Calculated properties

Calculations on the reaction BuSH → SBu* + H* (by S-H scission, opening one of the surface's Si-N bonds; BuSH = butanethiol) on β-Si3N4(0001) with mixed OH/NH termination (6.0 and 6.0 groups per nm², respectively) (surface cell area 1.50 nm²) with r2SCAN+rVV10 (remark: not checked against measurements; the slab has a lower form) yield a reaction energy (from the separated reactants to the adsorbed products) of 1.03 eV. With DD-PBE0 on HSE06 geometries, we obtain for a V_Si-P_Si pair in 4H-carborundum (4H polytype, charge 0, spin 3/2, on the hexagonal site of Si and the quasi-cubic site of Si, about Cs symmetry, nucleus: Si with 4 C at 1.83 to 1.92 Å, 4.92 Å from the atom with the most spin, mean of 2 alike) (remark: the isotropic part lacks core polarization) an isotropic ²⁹Si hyperfine coupling a of 8.47 MHz and an axial ²⁹Si hyperfine coupling b (A∥ = a + 2b) of 0.14 MHz. Calculations on the reaction BH3(g) → BH2* + H* (dissociative adsorption; BH2 goes to the Si atom and H to the P atom) at the two atoms of one dimer (bare Si and bare P) on clean Si(001)-2×1 (2.36 nm² cell) with r2SCAN+rVV10 yield a B-Si distance at the transition state (a bond that the reaction forms) of 2.10 Å, a H-P distance at the transition state (a bond that the reaction forms) of 2.07 Å, a B-H distance at the transition state (a bond that the reaction breaks) of 1.24 Å and a lower bound on the transition state's imaginary frequency of 563 cm-1. Calculations on the reaction HfCp(OMe)3 → Hf(C5H5)(OMe)2* + OMe* (HfCp(OMe)3 = (cyclopentadienyl)trimethoxohafnium) on clean ruthenium (0001) surface (surface cell area 1.01 nm²) with r2SCAN+rVV10 yield a Hf-O distance at the transition state (a bond that the reaction breaks) of 3.42 Å and a lower bound on the transition state's imaginary frequency of 108 cm-1. Calculations on the reaction Rh(C2H4)2(Cp)* → Rh(C2H4)2* + (Cp)* on Rh(111) with harmonic transition-state theory on r2SCAN+rVV10//rev-vdW-DF2 (remark: the same calculation in rev-vdW-DF2 missed its lab check on barriers; the path may rise further; only an estimate, as no saddle converged; the slab's lower magnetic state isn't used) yield a log10 of the forward rate constant in s⁻¹ (200 °C) of 7.2, a log10 of the forward rate constant in s⁻¹ (300 °C) of 8.3, a log10 of the forward rate constant in s⁻¹ (400 °C) of 9.0, a log10 of the backward rate constant in s⁻¹ (300 °C, per site at unit coverages) of -10.5 and a log10 of the reaction probability per collision from the gas (300 °C) of 0.0. Calculations on F_O in amorphous In-Ga-Zn-O (In:Ga:Zn = 1:1:2) (3-fold O site, pre-defect distances 1.84/1.88 Å to Ga and 1.97 Å to Zn) with HISS (remark: a learned potential made the glass; not checked against measurements; one site in one model; includes a lasting rearrangement of the glass) yield a transition level below conduction band (+1/-1) of -0.65 eV. With r2SCAN-D4//ωB97X-D3(BJ), we obtain for the gas-phase dissociation N2H4 → N2H3 + H (parent molecule: hydrazine) (remark: not checked against measurements) a bond dissociation energy at 0 K of 3.21 eV. Calculations on the reaction O(surface) + 2 HBr(g) → 2 Br(surface) + H2O(g) on initially clean α-Al2O3(0001) slab in which 2.9 oxygen atoms per nm² have each been exchanged for 2 Br (1.37 nm² supercell) with HSE06//r2SCAN+rVV10 (remark: not checked against measurements; a rebuilt layer, which a real surface needn't reach) yield a mean reaction energy (from zero up to this coverage) of -1.44 eV and a mean reaction energy (from 0.7 per nm² up to this coverage) of -1.36 eV. With RPBE ΔSCF on r2SCAN+rVV10 geometries, we obtain for a surface Si atom (bonded to 3 Co and 3 Si, and to O of the adsorbate; 0.1 Å below the adsorbate-free surface's top heavy atom) beside intact adsorbed HCOOH on bare CoSi2(111), ending in a Si-Co-Si trilayer (coverage 0.91 per nm²) (remark: its lab check passed, but had no case like this; at best metastable, as a reacted form is lower) a core-level Si 2p3/2 binding energy (from the Fermi level, calibrated to one measured line) of 99.78 eV and a core-level Si 2p3/2 binding-energy shift (relative to the substrate's own line) of 0.28 eV. Calculations on the reaction Ru(tmm)(CO)3 → Ru(tmm)(CO)2* + CO* (Ru(tmm)(CO)3 = tricarbonyl(trimethylenemethane)ruthenium) at a full inhibitor layer of benzotriazole (bound by benzotriazole → C6H4N3* + ½ H2; 5.0 per nm²) on TiN(100) (clean surface) (surface cell area 1.78 nm²) with r2SCAN+rVV10 (remark: not checked against measurements; a surface atom is drawn up, over an unknown barrier; from a constrained structure, not a true saddle; its electronic state is in doubt) yield a transition-state energy (relative to the separated reactants) of 5.61 eV, an activation barrier (from the adsorbed state) of 6.01 eV and a shift of the transition-state energy by the inhibitor (inhibited less uninhibited surface, each at its best site) of 6.38 eV. With DFT (LDA), we obtain for HfO2:Al (Pca2₁, 6.25% cation-site substitution, 1.56% of O sites vacant for charge balance) (epitaxially strained to the (001) plane of the polar phase at +1% biaxial strain, in its own lowest-energy orientation, single Hf30Al2O63 SQS) (remark: not checked against measurements) a shortest edge of the pseudocubic cell of 4.932 Å, a middle edge of the pseudocubic cell of 5.008 Å and a longest edge of the pseudocubic cell of 5.218 Å. With RPBE//rev-vdW-DF2, we obtain for CH3N(CH2)CHCN(CH2)CH3* dissociation to CH3N(CH2)CCHN(CH2)CH2* + H* on Ni-terminated δ-Ni2Si(100) (cell axes ordered b < a < c) (remark: not checked against measurements) a reaction energy (each species adsorbed separately) of 0.44 eV. Calculations on AlMe3 adsorbed on bare β-Ga2O3(010) (molecularly adsorbed at 0.73 per nm²) with r2SCAN+rVV10 (remark: not checked against measurements; partly dissociated, with a bond stretched by over 18%; counts from the monomer, though the vapour can be largely dimers; the surface is metastable, as it has a lower form; at best metastable, as a reacted form is lower in r2SCAN+rVV10) yield an adsorption energy (negative if bound) of -2.72 eV. With PBEsol ΔSCF on r2SCAN+rVV10 geometries, we obtain for an F atom (in ClF; bonded to Cl) of reacted ClF3 (split into ClF (on O) and 2 × F (on Zr)) on hydroxylated (-111) face of monoclinic-phase ZrO2 bearing 4.5 bridging OH groups per square nanometer (coverage 0.75 × 10¹⁴ cm⁻²) (remark: not checked against measurements; other products may be lower) a core-level F 1s binding-energy shift (relative to F bonded to Cl in gaseous ClF3, the mean over its unlike such atoms) of -4.97 eV. With r2SCAN+rVV10, we obtain for a SrRuO3/t-PbTiO3 (P4mm)/SrRuO3 (001) junction with RuO2-terminated electrodes at zero bias (short circuit) (PbO-terminated film of 25 cation planes, cubic perovskite SrRuO3 electrodes coherently strained to the film, sharp interfaces, monodomain) (remark: the same calculation in HSE06 missed its lab check; carriers spilled into the film in r2SCAN+rVV10, so barriers and fields reflect a pinned band edge, not the interface) an electron barrier (interface that the polarization points away from) of 1.37 eV, an electron barrier (interface that the polarization points toward) of -0.03 eV, a hole barrier (interface that the polarization points away from) of 0.63 eV and a hole barrier (interface that the polarization points toward) of 2.03 eV. With rev-vdW-DF2 on r2SCAN+rVV10 geometries, we obtain for one Ar atom on free-standing pristine monolayer 1H-MoSe2 (remark: r2SCAN+rVV10 missed its lab check on the few such cases measured; partly strain, at r2SCAN+rVV10's lattice constant) an energy relative to the free gas (at the transition state for passing through) of 10.48 eV and a barrier to pass through the sheet from its physisorption well of 10.57 eV. With r2SCAN + SOC + Boltzmann transport with a constant mean free path, we obtain for Ge1 Sb1 Zr1 in P4/nmm (crystal structure from r2SCAN) (remark: not checked against measurements) a transverse orbital magnetoresistance Δρ/ρ (averaged over three axes, with field times mean free path at 100 T nm) of 1.5 %, a transverse orbital magnetoresistance Δρ/ρ (averaged over three axes, with field times mean free path at 1000 T nm) of 45 %, a longitudinal orbital magnetoresistance Δρ/ρ (averaged over three axes, with field times mean free path at 100 T nm) of 0.53 % and a longitudinal orbital magnetoresistance Δρ/ρ (averaged over three axes, with field times mean free path at 1000 T nm) of 15 %. With ωB97X-D3(BJ), we obtain for gaseous ZnH(OSiMe3) (name: hydrido(trimethylsiloxo)zinc) a zero-point energy of 3.325 eV. With optB88-vdW//rev-vdW-DF2, we obtain for SiI3 adsorbed on Si-terminated C54-TiSi2(111) (remark: the same calculation in rev-vdW-DF2 missed its lab check) a formation energy (against HI(g), SiH4(g) and H2(g)) of -3.49 eV. With LAK ΔSCF on r2SCAN geometries, we obtain for an In atom (neighbours O at 2.21, 2.23, 2.26, 2.27 and 2.32 Å; H at 1.86 Å; nearest metal In at 3.32 Å; 1.86 Å from the defect) at an O vacancy holding one H (charge +1; as H on metal; the missing O was bonded to 3 In; nearest metals In at 2.3 Å, In at 2.7 Å, In at 2.8 Å, In at 2.8 Å and In at 3.6 Å) in In2O3 in the amorphous state (remark: not checked against measurements; a learned potential made the glass; without the cell's charged background, about 0.2 eV higher per unit of positive charge) a core-level In 3d binding-energy shift (relative to its element's mean in the defect-free film) of 0.12 eV. Calculations on the reaction Si-O + NH3 → Si-NH2 + H-O of one molecule with one Si-O bond in organosilicate glass (SiCOH) with one methyl group to three Si (modelled as Si30C10O55H30) (at one 1.62 Å bond picked for a low transition state, with the attacked Si bonded to 4 O, and the leaving O to 2 Si at an angle of 122° to the bond) with PBE0-D3(BJ) on r2SCAN+rVV10 geometries (remark: barely checked against measurements; the glass is a bond-switching model; probably about 0.2 eV too low, to judge by coupled cluster on molecules) yield a transition-state energy (relative to the free gas and the empty glass) of 0.74 eV. With DFT-r2SCAN, we obtain for Zn-Zr co-doped wurtzite AlN with 4.17% Zn and 4.17% Zr on the cation sites (no applied stress, one quasirandom Al44Zn2Zr2N48 supercell, single-domain homogeneous reversal by way of the h-BN-type structure) (remark: not checked against measurements) a switching barrier of 217.8 meV per formula unit, an energy of the reversed state relative to the start, with the dopants left in place of 2.8 meV per formula unit and a spontaneous polarization (half the charge switched along c) of 130.9 μC/cm². With r2SCAN-D4//ωB97M-V, we obtain for the gas-phase reaction Si(CH3)3(OC(CF3)(CHC(CF3)(O))) → Hhfac + Si(CH2)(CH3)2 (Hhfac: hexafluoroacetylacetone (enol)) (remark: the same calculation in ωB97M-V missed its lab check on main-group barriers; the saddle lies below the separated products) an activation enthalpy at 298 K (one step) of 277.4 kJ/mol. Calculations on RhBr⁺ formation from gaseous RhBr2⁺ by neutral loss of Br with ωB97M-V//ωB97X-D3(BJ) (remark: not checked against measurements; includes a large, rough spin-orbit shift; a ground state's spin is unsure) yield a dissociation energy at 0 K of 1.48 eV.